Calculated properties

When an ordered monolayer of the silanetriol C4H12O3Si (O-H* + R-Si(OH)3 → O-Si(OH)2R* + H2O, R = butyl) on Si(111), with one OH on each top Si atom is calculated with BEEF-vdW on rev-vdW-DF2 geometries (remark: this kind of calculation missed its lab check; the silanes aren't cross-linked), the optimal packing density in terms of energy per molecule, comparing 3.13 and 3.91 is 3.13 molecules/nm². We ran DFT-r2SCAN on an H atom (neighbours Ga at 1.62 Å (which has 3 O), Ga at 1.80 Å (4 O); nearest O at 2.56 and 2.76 Å) at an O vacancy holding one H (charge -1; as H on metal; the missing O was bonded to 3 Ga; nearest metals Ga at 1.8 Å, Ga at 1.8 Å, Ga at 2.6 Å, Ga at 3.4 Å and Ga at 3.5 Å) in amorphous InGaO_x (In/Ga = 1/5) (remark: such values missed their lab check, which had only other elements; a learned potential made the glass; metals trap two of the electrons, and in HSE06 such forms are almost never as stable as charge +1; includes a lasting rearrangement of the glass) and found that its ²H quadrupolar coupling constant (C_Q) is 0.100 MHz and its asymmetry parameter of the nuclear quadrupole interaction is 0.03. When the reaction O-Mg(C5H5)* + O3 → O-Mg(C5H5O3)* (oxidant's insertion; following O-H* + MgCp2 → O-Mg(C5H5)* + CpH; the grafted Mg is bonded to one O and one OH of the surface) on silanol-terminated SiO$_{2}$(101) in the α-cristobalite structure, α$_{OH}$ = 4.9 OH/nm² (single silanols only) (lateral cell area of 1.63 nm²) is calculated with r²SCAN+rVV10 (remark: other bonds change too; the saddle covers only part of the step; the saddle may be that of another motion), the q$_{B}$(reacting Mg, TS) is 1.77 e. We ran harmonic transition-state theory on r²SCAN+rVV10//rev-vdW-DF2 on SiH$_{2}$I$_{2}$* scission to SiH$_{2}$I* + I* over Ni-terminated δ-phase Ni$_{2}$Si (100) (lattice axes b < a < c) carrying 2.9 preadsorbed CH$_{2}$CHCH$_{2}$ per nm² (lateral cell area: 1.05 nm²) (remark: the same calculation in rev-vdW-DF2 missed its lab check on clean surfaces' barriers; the barrier may be too high, as the path starts above the reactants' lowest state; the saddle has no imaginary mode on a rigid slab; the layer rearranges into a higher form than its reference, and a lower one may exist; the barrier may be too low, as DFT didn't follow the whole path) and found that its log₁₀ of the reaction probability per gas-surface collision at 300 °C, without blocking by the layer is 0.0. We ran DFT-PBEsol on the band of the bend of NH bonded to two Mo and N (the lower in wavenumber of 2 such; one mode per cell) at the reacting site after the step N2H4 → NHNH2* + H* (N2H4 dissociates at a bond to H) on Mo(110), with half a layer of O in threefold hollows (2×1) (1.1 nm² cell) (remark: not checked against measurements; the product may have lower forms) and found that its per-cell infrared absorption intensity for light polarized normal to the surface is 0.0 km/mol. We ran collision-limit rate theory on PBE0-D3(BJ)//ωB97X-D3(BJ) on RhH$_{2}$Cl + H$_{2}$ → RhH$_{3}$ + HCl (gas-phase protonolysis) (remark: the same calculation in ωB97M-V missed its lab check on rates; no saddle was found, and the real rate may be far lower) and found that its upper bound on log10 k$_{HPL}$ at 100 °C (k in cm³/molecule/s) is -12.0, its upper bound on log10 k$_{HPL}$ at 200 °C (k in cm³/molecule/s) is -11.3, its upper bound on log10 k$_{HPL}$ at 300 °C (k in cm³/molecule/s) is -10.9 and its upper bound on log10 k$_{HPL}$ at 400 °C (k in cm³/molecule/s) is -10.6. We ran harmonic transition-state theory on r²SCAN+rVV10//rev-vdW-DF2 on C$_{2}$H$_{2}$_ad → 2 CH_ad on Co/Si-terminated CoSi$_{2}$(110) (remark: the same calculation in rev-vdW-DF2 missed its lab check on barriers) and found that its lg(k$_{fwd}$/s⁻¹) at 200 °C is -7.3, its lg(k$_{fwd}$/s⁻¹) at 300 °C is -3.7, its lg(k$_{fwd}$/s⁻¹) at 400 °C is -1.2, its 300 °C reverse rate constant per site at unit coverages, log10(k/s⁻¹) is -3.6 and its log10 of the reaction probability per gas-surface collision at 300 °C is 0.0. When a surface Hf atom (bonded to 6 O, and to Cl of the adsorbate; 1.3 Å below the adsorbate-free surface's top heavy atom; one of 4 alike) beside reacted PCl3 (split into Cl2P (on Hf and O) and Cl (on Hf)) on clean monoclinic HfO$_{2}$(-111) slab (adsorbed at an areal density of 0.76/nm²) is calculated with HSE06 ΔSCF on r²SCAN+rVV10 geometries (remark: its lab check passed, but had no case like this; other products may be lower; less sure for a transition metal in a compound), the Hf 4f7/2 binding energy shift relative to the substrate peak is 0.15 eV. We ran r²SCAN+rVV10 on Ni_6 on clean rutile TiO$_{2}$(110) (unreacted with the surface) (remark: this method missed its lab check; depends on the slab's thickness) and found that its energy change on going from the flat-lying to the heaped or upright form is -0.46 eV. We ran HSE06 ΔSCF on r²SCAN+rVV10 geometries on an N atom (in C4H13N2Si; bonded to 2 C and Si) of reacted SiH(NMe2)3 (split into C4H13N2Si (on Ga and N) and C2H6N (on Ga)) on bare GaN(10-10) (coverage 1.01 per nm²) (remark: not checked against measurements; other products may be lower) and found that its chemical shift ΔE$_{b}$ of the N 1s core level relative to N with 2 C and one Si as bonded neighbours in an isolated HSi(NMe2)3 molecule is -0.11 eV. When OH adsorbed on Ir(111) precovered with 1.2 (EtCp) per nm² (1.61 nm² cell) is calculated with optB88-vdW//rev-vdW-DF2 (remark: the same calculation in rev-vdW-DF2 missed its lab check on clean surfaces; the clean surface's cell may differ in width), the E$_{ads}$ − E$_{ads}$(clean surface), positive if weaker is -0.10 eV. When a Zn atom (neighbours O at 1.90, 1.92 and 2.01 Å; H at 1.66 Å; nearest metal Zn at 2.98 Å; 1.66 Å from the defect) at an O vacancy holding two H (charge +2; as one H on metal and a hydroxyl; the missing O was bonded to 3 In and 1 Zn; nearest metals Zn at 1.8 Å, In at 2.2 Å, In at 2.3 Å, In at 2.8 Å and In at 3.0 Å) in amorphous InZnO_x (In/Zn = 1/1) is calculated with DFT-r2SCAN (remark: such values missed their lab check; a learned potential made the glass; the sign means little, as η is near 1), the C_Q (e²qQ/h) of ⁶⁷Zn is 16.8 MHz and the asymmetry parameter of the nuclear quadrupole interaction is 0.97. We ran DFT-HSE06 on a pair made of Si on the N site and Mg incorporated on the Si sublattice (Si$_{\mathrm{N}}$–Mg$_{\mathrm{Si}}$) in β-Si$_{3}$N$_{4}$ (P6$_{3}$/m) (charge -2, spin 1/2, on the N site with 3 Si at a mean 1.74 Å, about Cs symmetry, nucleus: Mg with 4 N at 1.89 to 2.29 Å and 1 Si at 2.46 Å, part of the defect, 2.46 Å from the atom with the most spin) and found that its ²⁵Mg NQCC is 21.4 MHz, its nuclear quadrupole coupling asymmetry η is 0.01, its Voronoi spin population of the atom is 0.108 electrons, its spin-up minus spin-down s occupation in the atom's PAW sphere is 0.004 electrons, its p-orbital spin population in the atom's PAW sphere is 0.013 electrons and its d contribution to the site's PAW-sphere spin magnetisation is 0.009 electrons. We ran DFT (LDA) on (Li, Si)-codoped w-AlN with Li on 12.5% and Si on 25% of cation sites (0 GPa, one Al$_{30}$Si$_{12}$Li$_{6}$N$_{48}$ quasirandom supercell, lowest of the unconstrained ferroelectric switching paths found, 48 formula units) (remark: not checked against measurements) and found that its ferroelectric switching barrier is 88.6 meV per formula unit. We ran DFT-r2SCAN on a pair made of Li incorporated on the Al sublattice and Be incorporated on the Al sublattice (Li$_{\mathrm{Al}}$–Be$_{\mathrm{Al}}$) in wurtzite AlN (energetically preferred configuration in each charge state) (remark: the pair may not be bound; not checked against measurements) and found that its Ω$_{rel}$ for q = -2 with E$_{F}$ at the valence-band maximum is 0.0 Å3, its relaxation volume in charge state -2 with the Fermi level at the conduction band minimum is -13.5 Å3, its rate of change of the formation energy with equibiaxial tensile strain in (001), charge -2, Fermi level at the top of the valence band is -216 meV/%, its strain sensitivity of the defect formation energy under [100] uniaxial tensile stress, signed minimum over orientations (q = -2, Fermi level at VBM) is -85 meV/% and its maximum strain derivative of the defect formation energy over orientations, uniaxial tension along [100], charge state -2, Fermi level at the VBM is -71 meV/%. We ran HSE06 (relaxed in HSE06) on an O vacancy holding one H in amorphous In-Ga-Sn oxide (In:Ga:Sn = 4:1:1) (mean over sites) (remark: a learned potential made the glass; not checked against measurements) and found that its ΔE$_{fill}$ per H from H$_{2}$ gas, empty vacancy q = 0, filled vacancy q = +1, E$_{F}$ at CBM (negative = energetically favourable) is -0.50 eV and its ΔE$_{fill}$ per H from H$_{2}$ gas, empty vacancy q = +2, filled vacancy q = +1, E$_{F}$ at CBM (negative = energetically favourable) is -0.20 eV. When the reaction Si-Si + NH3 → Si-NH2 + H-Si of one molecule with one Si-Si bond in amorphous SiOₓ with x = 1.75 (modelled as Si40O70) (at one 2.35 Å bond picked as typical, with the attacked Si bonded to 3 O and 1 Si, and the leaving Si to 3 O and 1 Si at angles of 102°, 103° and 132° to the bond, before the molecule comes) is calculated with r²SCAN+rVV10 (remark: the glass is a bond-switching model), the partial charge of the attacked silicon from Bader analysis is 2.55 e and the AIM charge on the departing silicon atom is 2.36 e. We ran r²SCAN+rVV10 on rescaled rev-vdW-DF2 geometries on the atomic Si adsorbate on the Al-terminated Al$_{3}$Ti (110) facet (most favorable site, 1.4 Si atoms nm⁻²) (remark: the same calculation in rev-vdW-DF2 missed its lab check on pure metals; metastable, as a structure with a displaced host atom lies lower) and found that its adsorption energy of Si w.r.t. the bulk Si chemical potential, negative if exothermic is -0.01 eV. We ran r²SCAN+rVV10 on the reaction B-N + HCl → B-Cl + H-N of one molecule with one B-N bond in sp²-hybridized amorphous BN (attack on B bonded to 3 N, cleaving one typical 1.46 Å bond to N that links 3 B, at 121° and 129° to that bond) (remark: this method missed its lab check on reaction energies; the glass is a bond-switching model; the molecule splits at another bond first) and found that its reaction energy relative to the gas-phase molecule and the pristine glass (negative = exothermic) is 0.08 eV. When a Zn atom (neighbours O at 1.93, 2.04 and 2.04 Å; H at 1.69 Å; nearest metal Zn at 2.70 Å; 1.69 Å from the defect) at an O vacancy holding one H (charge 0; as H on metal; the missing O was bonded to 1 Ga and 3 Zn; nearest metals Zn at 1.7 Å, Zn at 1.9 Å, Ga at 2.1 Å, Zn at 2.2 Å and In at 3.4 Å) in InGaZnO$_{4}$ in the amorphous phase is calculated with LAK on r²SCAN geometries (remark: not checked against measurements; a learned potential made the glass; it may ionize in a larger cell; the isotropic part lacks core polarization; this form is never the stable one in HSE06), the isotropic value of the ⁶⁷Zn hyperfine A tensor is -22.3 MHz, the ⁶⁷Zn hyperfine coupling A$_{xx}$ (smallest-magnitude principal value) is -12.7 MHz, the ⁶⁷Zn hyperfine coupling A$_{yy}$ (intermediate-magnitude principal value) is -23.0 MHz and the principal value of A(⁶⁷Zn) with the largest magnitude is -31.3 MHz. We ran LAK on r²SCAN geometries on a Ga atom (bonded to 3 O; to 4 O without the defect; 2.56 Å from the defect) at an O vacancy (charge +2; the missing O was bonded to 3 Ga; nearest metals Ga at 2.4 Å, Ga at 2.5 Å, Ga at 2.7 Å, Ga at 3.1 Å and Ga at 3.7 Å) in Ga$_{2}$O$_{3}$ in the amorphous phase (remark: such values missed their lab check; a learned potential made the glass; includes a lasting rearrangement of the glass) and found that its ⁷¹Ga C_Q is 58.6 MHz. When a Ga atom (bonded to 5 O at 1.86 to 2.13 Å) (the higher in coupling of 2 such) in amorphous Ga-Zn oxide (Ga:Zn = 5:1) (defect-free, quenched sample 8) is calculated with HSE06 on r²SCAN geometries (remark: such values missed their lab check; a learned potential made the glass), the ⁷¹Ga C_Q is -14.7 MHz. When the recoil ejection of Br from the surface of rearranged form of amorphous Al2O3 with OH, then modified (OH replaced by Br: 0.9 per nm²) (kick along the outward normal to the Br atom, which has 1 Br-Al bond to the surface and lies 0.55 Å below the highest atom, 1.11 nm² cell at 0 K) is calculated with r²SCAN molecular dynamics (remark: not checked against measurements; the fragment may still share charge with the slab where its flight was stopped; a learned potential made the glass), the estimated final outward KE of ejected Br following a recoil of 6.992 eV is 0.04 eV. When polar orthorhombic (Pca21) Hf0.5Zr0.5O2 with Pr on 18.8% of the cation sites and compensating vacancies on 4.69% of the O sites (stress-free, one quasi-random Hf13Zr13Pr6O61 cell) is calculated with r²SCAN+rVV10 (remark: the polar phase is strongly distorted), the ECN(Pr) is 7.3, the average bond length of Pr is 2.401 Å, the ECN(Hf) is 6.5, the average bond length of Hf is 2.130 Å, the ECN(Zr) is 6.4 and the average bond length of Zr is 2.141 Å. When a pair made of Ga incorporated on the Si sublattice and Be incorporated on the Si sublattice (Ga$_{\mathrm{Si}}$–Be$_{\mathrm{Si}}$) in 4H-SiC (energetically preferred configuration in each charge state) is calculated with DFT-HSE06 (remark: the spin is unsure; not checked against measurements), the lowest principal value of the force dipole tensor at defect charge q = 0 (positive when it dilates the crystal) is -5.1 eV, the P$_{2}$ (q = 0), elastic dipole tensor eigenvalue with P$_{1}$ ≤ P$_{2}$ ≤ P$_{3}$ (positive for expansion) is 7.7 eV and the largest eigenvalue of the defect force-dipole tensor at charge 0 (positive when the defect expands the lattice) is 12.7 eV. When V_O defect in the interface region of a-Y$_{2}$O$_{3}$ on a-SiO$_{2}$ (a-SiO$_{2}$ side, 1.3 Å from interface 1, local coordination 2 Si + 1 Y, Fermi level at the valence band maximum of a-Y$_{2}$O$_{3}$, O$_{2}$ molecule reference) is calculated with DFT-HSE06 (remark: one site in one model; not checked against measurements), the defect formation energy in charge state 0 is 5.63 eV. We ran HSE06 ΔSCF on r²SCAN geometries on an O atom (of a hydroxyl; neighbours Zn at 2.20 Å (which has 4 O), In at 2.24 Å (6 O), In at 2.26 Å (5 O); H at 0.968 Å; 0.97 Å from the defect) at interstitial H (charge -1; as a hydroxyl; nearest metals In at 2.6 Å, Zn at 2.6 Å, In at 2.7 Å, Ga at 2.8 Å and Ga at 3.0 Å) in amorphous InGaZnO_x (In/Ga/Zn molar ratio 3/2/1) (remark: a learned potential made the glass; it may ionize in a larger cell; metals trap two of the electrons, and in HSE06 such forms are almost never as stable as charge +1; without the cell's charged background, about 0.2 eV higher per unit of positive charge) and found that its E$_{B}$(O 1s) − ⟨E$_{B}$(O 1s, defect-free film)⟩ is 1.42 eV. We ran DFT-r2SCAN on Ga on Zr's site next to N on O's site in monoclinic ZrO2 (P21/c) (charge +3, at a 3-fold site of O, C1 symmetry, local vibrational mode: the 2nd highest of 2, mainly a stretch of O-N) and found that its kinetic energy distribution (KED) fraction for the N atom in the defect is 0.61, its fraction of the mode's kinetic energy on one O atom 1.36 Å from the defect N atom is 0.29 and its fraction of the mode's kinetic energy on one O atom 1.30 Å from the defect N atom is 0.06. We ran DFT-HSE06 on substitutional aluminum (Al_In) near the interface in an amorphous HfO$_{2}$-on-In$_{3}$GaZn$_{2}$O$_{8}$ stack, both layers amorphous (d = 0.6 Å from interface 2 into a-In$_{3}$GaZn$_{2}$O$_{8}$, local coordination 6 × O) (remark: one site in one model; shallow levels aren't counted) and found that its Fermi-level-independent charge state in the band gap of amorphous In$_{3}$GaZn$_{2}$O$_{8}$ is 0.00 e. When a C atom (in C6H18N3Ti; bonded to 3 H and N; one of 6 alike) of the adsorbed product of the step Ti(NMe2)4 → Ti(NMe2)3* + NMe2* on clean Cu(100) (adsorbed at an areal density of 0.99/nm²) is calculated with RPBE ΔSCF on r²SCAN+rVV10 geometries (remark: not checked against measurements; the product may have lower forms; the hole is probably overscreened in this small cell; a charge-transfer final state, so the main line may lie higher), the core-level C 1s binding-energy shift (relative to C bonded to 3 H and N in gaseous Ti(NMe2)4, a mean over 8 such atoms, after adding the adsorbate-free surface's work function) is -0.15 eV. When a short-circuited capacitor of tetragonal P4mm BaTiO$_{3}$(001) with VN(001) electrodes (16 cation planes thick, ending in TiO2 below and BaO above, rock-salt VN strained to fit the film, abrupt single-domain model, polarized toward the top interface, at the interface that the polarization points toward) is calculated with r²SCAN+rVV10 (remark: not checked against measurements), the interplanar distance from the film's interfacial cation layer to the nearest electrode plane is 2.98 Å, the rumpling of the electrode's first atomic plane is 0.43 Å, the σ$_{Bader}$ (electrode half next to the interface) is -0.30 e/nm², the average Bader charge per O atom in the film's outermost O layer is -1.24 e and the furthest extent of the film's oxygen beyond its last cation layer towards the electrode is -0.13 Å. We ran a collision-limit estimate on CCSD(T)//PBE0-D3(BJ) on the gas-phase reaction Ga(SiH3)Cl2 → GaCl2 + SiH3 (remark: not checked against measurements) and found that its log10 of an upper bound on the high-pressure rate constant in s⁻¹ at 200 °C is -14.1, its log10 of an upper bound on the high-pressure rate constant in s⁻¹ at 300 °C is -8.5 and its log10 of an upper bound on the high-pressure rate constant in s⁻¹ at 400 °C is -4.6.